Calculated properties

We ran r2SCAN meta-GGA on VRuCoSi3 (R3m) (at 12 GPa) (remark: without LO-TO splitting) and found that its ω_max(Γ) is 419 1/cm.
When orthorhombic Rb₂PdF₂Br₂ (Pmm2, no. 25) (on the lattice of Rb2PdF2Cl2) is calculated with GGA-PBEsol (remark: doubtful), the ε(0) is 6.
We ran HSE06 hybrid DFT on Sc3SnO (Pm-3m) (on the lattice of La3SnO) and found that its average DOS within approximately ±0.2 eV of the Fermi level is 1.259 states/eV per atom.
When ScAgW2O8 (I-4m2) (at 7.5 GPa) is calculated with HSE06 hybrid DFT, the calculated band gap is 2.7 eV.
We ran PBEsol+D3(BJ) on monoclinic CsRbAs₂F₈ (C2, no. 5) (remark: doubtful: it includes the strain energy of another functional's geometry) and found that its formation energy is -2.4 eV atom⁻¹.
We ran r2SCAN+SOC on trigonal SrCd₂Bi₂ (P-3m1, no. 164) and found that its average DOS within approximately ±0.2 eV of the Fermi level is 0.053 states/eV per atom.
When rhombohedral SrAl₂SnO₆ (R-3, no. 148) is calculated with r2SCAN+D3(BJ), the ε(0) is 9.
When orthorhombic AgHSe (Aem2, no. 39) (+2% biaxial strain in the (100) plane) is calculated with r2SCAN+rVV10, the atomic volume is 20 Å³/atom.
We ran PET-MAD-S 1.6 (machine-learned potential) on SnSiO4 (I-4) and found that its atomic volume is 18 Å³/atom.
When monoclinic AuPdIn₂ (Pm, no. 6) is calculated with SevenNet-0 (machine-learned potential) (remark: doubtful), the atomic volume is 20 Å³/atom.
We ran GGA-PBEsol on ZrAl3-type Pd3In (I4/mmm) (+1% uniaxial strain along [001]) (remark: without LO-TO splitting) and found that its ω_max(Γ) is 207 1/cm.
When monoclinic Rb₂SeBr₄I₂ (C2/m, no. 12) is calculated with BEEF-vdW, the calculated band gap is 1.4 eV.
When La6Te4SO (C2/m) is calculated with HSE06 hybrid DFT, the formation energy is -2.0 eV atom⁻¹.
When trigonal Bi₂H₂ClI₃ (P3m1, no. 156) is calculated with SCAN (remark: doubtful: it includes the strain energy of another functional's geometry), the formation energy is -0.2 eV atom⁻¹.
When cubic KBaBi (F-43m, no. 216) is calculated with GGA-PBEsol, the lowest Γ-point phonon frequency excluding acoustic modes (imaginary reported as negative) is 80.00 1/cm and the optical anisotropy Δn (n_e − n_o) is 0.000.
We ran rev-vdW-DF2+SOC on orthorhombic Ta₃TiV₂Cu₂ (Pmm2, no. 25) and found that its average DOS within approximately ±0.4 eV of the Fermi level is 1.155 states/eV per atom, its largest local spin magnetic moment μ_spin is 0.349 μ_B and its maximum magnitude of the site-projected orbital moment is 0.017 μ_B.
When monoclinic NaLi₃Be₂TeS₃ (Cm, no. 8) is calculated with r2SCAN+rVV10 (remark: doubtful: the cell and its end members may not have kept one structure), the energy of mixing ΔE_mix (reference states: NaLi₃Be₂S₄ and NaLi₃Be₂Te₄, both in space group Cm) is 21.20 meV per atom.
When NaGaH (R-3m) is calculated with GGA-PBEsol, the formation energy is -0.2 eV atom⁻¹.
We ran GGA-PBEsol on orthorhombic potassium oxide (K₂O) (Pnma, no. 62) and found that its reciprocal of the direction-averaged inverse hole effective mass is 3.237 m₀, its shear modulus (VRH average) is 12.77 GPa, its VRH-averaged elastic modulus E is 32.87 GPa, its Poisson's ratio (Voigt–Reuss–Hill average) is 0.287 and its polycrystalline longitudinal sound velocity is 4.017 km/s.
We ran Stillinger-Weber (force field) on trigonal Cd₃Se₂Te (P3m1, no. 156) and found that its atomic volume is 30 Å³/atom.
When LiMg2AlTe4 (I-42m) (at 1.5 GPa) is calculated with SevenNet-0 (machine-learned potential), the atomic volume is 31 Å³/atom.
When tetragonal ordered AlP₀.₂₅As₀.₇₅ (P-4m2, no. 115) (+1% biaxial strain in the (001) plane) is calculated with DFT-LDA, the calculated band gap is 1.3 eV.
When tetragonal Ag₂GaAlO₄ (I-4, no. 82) is calculated with r2SCAN meta-GGA, the formation energy is -1.7 eV atom⁻¹.
We ran r2SCAN meta-GGA on tetragonal Ca₄PSbO (I4mm, no. 107) and found that its formation energy is -1.9 eV atom⁻¹.